Zn-Zr co-doped h-BN-like GaN (8.33% Zn, 8.33% Zr of cation sites), constrained to be planar, pinned to the wurtzite polymorph's (0001) surface mesh, biaxial in-plane strain of -2%, cation disorder from a single Ga$_{40}$Zn$_{4}$Zr$_{4}$N$_{48}$ SQS
functional: GGA-PBEsol
remark: not checked against measurements
lattice constant a: 3.162 Å
unit-cell parameter c: 5.295 Å

reaction Ni(EtCp)2(g) + 1/3 Si3H8(g) → NiSi(s) + 2 cyclo[C(CHCH3)CHCHCHCH](g) + 7/3 H2(g)
functional: ωB97M(2) with measured sublimation enthalpies and rev-vdW-DF2's formation energy of the solid
remark: the same calculation in ωB97M-V missed its lab check
reaction enthalpy at 298 K: 1.17 eV

Al(CH$_{3}$CH(CH$_{2}$)CH$_{3}$)Cl* → AlCl* + CH$_{3}$CH(CH$_{2}$)CH$_{3}$* on the Al/Ru-terminated RuAl(110) surface
functional: rev-vdW-DF2
Al-C separation at the saddle point for the dissociating bond: 3.19 Å
ν$_{imag}$ of the transition state (magnitude, slab frozen): 125 cm⁻¹
transition-state net Bader charge of the adsorbate: 0.48 e
change in forward activation energy on including zero-point energy: -0.02 eV

transition state of the gas-phase abstraction Ir(EtCp)(CO)2 + NH2 → Ir(cyclo[C(CHCH3)CHCHCHCH])(CO)2 + NH3, reaction path with 2S+1 = 2
functional: ωB97X-D3(BJ)
imaginary frequency ν‡ (absolute value): 1780 cm⁻¹
Hirshfeld fragment charge (first reactant): 0.09 e
spin density summed over the first reactant's atoms: 0.44

Zn-substituted Pbca Hf$_{0.5}$Zr$_{0.5}$O$_{2}$ (antipolar orthorhombic), Zn/(all cations) = 3.12%, compensating O vacancy site fraction = 1.56%, Zr$_{16}$Hf$_{15}$ZnO$_{63}$ SQS supercell, one configuration, matched to the polar phase's (001) plane at -2% biaxial strain, own lowest-energy orientation
functional: GGA-PBEsol
remark: not checked against measurements
total energy relative to the ferroelectric orthorhombic (Pca2_1) film: -38.9 meV per formula unit

RhAl (Pm-3m), dissolved Sc, rich limits set by the pure elements or spontaneous vacancies, ignoring other compounds
functional: optB86b-vdW on r²SCAN geometries
remark: the same calculation in r2SCAN missed its lab check; may not be converged with the cell's size; this route is in doubt
Rh-rich equilibrium activation enthalpy of diffusion via V_Rh, with its most stable site as the zero of energy: 9.26 eV
Al-rich equilibrium activation enthalpy of diffusion via V_Rh, with its most stable site as the zero of energy: 4.06 eV

the reaction Al(C2H5)2(EtCp)* → Al(C2H5)(EtCp)* + C2H5* on Al-terminated NiAl(100)
functional: RPBE//rev-vdW-DF2
remark: an adsorbate's ring lies on the surface, and has nearly left its metal
forward barrier E$_{a}$,fwd, referenced to the adsorbed reactant: 0.61 eV

the gas-phase addition Mo((CH3)3CN)2Cl2 + HI → Mo((CH3)3CNH)((CH3)3CN)Cl2I
functional: ωB97M-V//ωB97X-D3(BJ)
remark: not checked against measurements
enthalpy of the singlet transition state relative to the separated reactants at 298 K: 12.5 kJ/mol